First-principles data

Within r²SCAN, a Ga atom (neighbours O at 1.95, 1.96, 1.99 and 2.02 Å; nearest metal Ga at 2.99 Å; 1.83 Å from the defect) with the most spin in its sphere at an O vacancy holding one H (charge 0; as H on metal; the missing O was bonded to 3 Ga; nearest metals Ga at 1.8 Å, Ga at 2.1 Å, Ga at 2.1 Å, In at 3.2 Å and Ga at 3.4 Å) in amorphous In-Ga oxide (In:Ga = 1:5) (remark: not checked against measurements; a learned potential made the glass; it may ionize in a larger cell; this method's Ga and In couplings were 30 to 70% too small in two measured radicals; the isotropic part lacks core polarization; this form is never the stable one in HSE06) is found to have an a_iso for ⁶⁹Ga of 1911 MHz, a principal ⁶⁹Ga hyperfine coupling constant of smallest magnitude of 1864 MHz, an intermediate-magnitude principal component of the gallium-69 hyperfine interaction of 1866 MHz and a principal ⁶⁹Ga HFCC (largest in magnitude) of 2004 MHz.

Within LAK on r²SCAN geometries, a Ga atom (neighbours O at 1.78, 1.83 and 1.88 Å; H at 2.08 Å; nearest metal In at 2.72 Å; 2.08 Å from the defect) at an O vacancy holding one H (charge 0; as H on metal; the missing O was bonded to 2 In and 1 Ga; nearest metals In at 2.0 Å, In at 2.1 Å, Ga at 2.2 Å, Ga at 3.4 Å and In at 3.5 Å) in a-InGaZnO4 (cooling rate 270 K/ps) (remark: not checked against measurements; a learned potential made the glass; the structure isn't a minimum in HSE06; the isotropic part lacks core polarization; this form is never the stable one in HSE06) is found to have an a_iso for ⁶⁹Ga of 456 MHz, a principal ⁶⁹Ga hyperfine coupling constant of smallest magnitude of 415 MHz, an intermediate-magnitude principal component of the gallium-69 hyperfine interaction of 421 MHz and a principal ⁶⁹Ga HFCC (largest in magnitude) of 533 MHz.